First-principles data

Task: estimate the r²SCAN+rVV10 result for PbTeO₃ (space group P2₁/m, No. 11) (uniaxial strain ∥ [010]: +2%, transverse dimensions constant).
Answer: hole mass (harmonic mean over directions) 2.708 m_e, energy relative to the unstrained cell 1.821 meV/atom and uniaxial stress, positive in tension 2.044 GPa

Q: What does LDA give for GeSnO4 (space group C2) (remark: doubtful)?
A: The hole mass (harmonic mean over directions) is 4.894 m_e.

Q: What does PBE+D4 give for AlB3N4 (space group Imm2) (at 4.5 GPa) (remark: doubtful)?
A: The hole mass (harmonic mean over directions) is 1.138 m_e.

Q: What does PBE give for Ga₂AlN₃ (space group Cm, No. 8)?
A: The hole mass (harmonic mean over directions) is 0.618 m_e.

Task: estimate the PBE result for Ba2BiTaO6 (space group R-3) (+2% biaxial strain in the (0001) plane, other dimensions held) (remark: doubtful).
Answer: hole mass (harmonic mean over directions) 0.450 m_e

Q: What does rSCAN give for HfZr₂GeO₈ (space group P2/m, No. 10) (remark: doubtful)?
A: The hole mass (harmonic mean over directions) is 0.931 m_e.

Q: What does PBEsol give for a sheet of GeSb2Se2Te2 (-1.5% biaxial strain in its plane)?
A: The hole mass (harmonic mean over directions) is 0.340 m_e, the energy relative to the unstrained cell is 3.532 meV/atom and the mean in-plane stress, positive in tension is -1.860 N/m.

Q: What does PBE give for AlIn₃O₆ (space group R-3, No. 148) (R3 atomic arrangement with 12% mixed pairs) (remark: doubtful)?
A: The hole mass (harmonic mean over directions) is 1.459 m_e.

Task: estimate the WC result for LaYAl2O6 (space group I-42m) (remark: doubtful).
Answer: hole mass (harmonic mean over directions) 1.079 m_e

Q: What does PBEsol give for Y₂CdSe₄ (space group P3m1, No. 156) (under 1 GPa pressure)?
A: The hole mass (harmonic mean over directions) is 1.480 m_e.

Q: What does PBE give for W₃MoSe₈ (space group Pmm2, No. 25) (+3.6% strain applied along the [010] axis)?
A: The hole mass (harmonic mean over directions) is 0.989 m_e.

Task: estimate the LDA result for spinel Y₂CdS₄ (space group Fd-3m, No. 227).
Answer: hole mass (harmonic mean over directions) 0.459 m_e

Task: estimate the PBE result for YNbO4 (space group I-4m2).
Answer: hole mass (harmonic mean over directions) 2.803 m_e

Task: estimate the WC result for GaSc₆InN₈ (space group C2/m, No. 12).
Answer: hole mass (harmonic mean over directions) 0.328 m_e

Q: What does PBEsol give for Zn₂Te₃O₈ (space group C2/c, No. 15) ((001) biaxial strain, ε = +2%) (remark: doubtful)?
A: The hole mass (harmonic mean over directions) is 4.163 m_e.

Q: What does GLLB-SC give for YAl₄BN₆ (space group P3m1, No. 156)?
A: The hole mass (harmonic mean over directions) is 0.977 m_e.

Q: What does PBE give for rhodochrosite (MnCO₃) (space group R-3c, No. 167) ((10-10) biaxial strain, ε = -1%) (remark: doubtful)?
A: The hole mass (harmonic mean over directions) is 3.446 m_e.

Q: What does r2SCAN give for BaPbHf2O6 (space group P4/mmm) (+5.4% shear strain between [100] and [001]) (remark: doubtful)?
A: The hole mass (harmonic mean over directions) is 1.508 m_e.

Q: What does PBEsol give for MgMn₃Se₄ (space group P-4m2, No. 115) (remark: doubtful)?
A: The hole mass (harmonic mean over directions) is 2.580 m_e.

Q: What does PBEsol give for CsPbI₃ (space group I4/mcm, No. 140) (+1.2% strain applied along the [100] axis)?
A: The hole mass (harmonic mean over directions) is 0.184 m_e, the energy relative to the unstrained cell is 0.196 meV/atom and the uniaxial stress, positive in tension is 0.116 GPa.

Task: estimate the PBEsol result for Ba₃ZrTi₂O₉ (space group P-3m1, No. 164) (+4.5% [0001]/[1-100] shear strain).
Answer: hole mass (harmonic mean over directions) 1.180 m_e, energy relative to the unstrained cell 9.232 meV/atom and shear stress 5.013 GPa

Task: estimate the PBEsol result for NaNbN2 (space group R-3m) (+1% biaxial strain in the (0001) plane) (remark: doubtful).
Answer: hole mass (harmonic mean over directions) 0.308 m_e

Q: What does LDA give for HfZrGe₂O₈ (space group Amm2, No. 38) (remark: doubtful)?
A: The hole mass (harmonic mean over directions) is 1.543 m_e.

Q: What does rSCAN give for CdZn₂In₂O₆ (space group R3m, No. 160)?
A: The hole mass (harmonic mean over directions) is 1.254 m_e.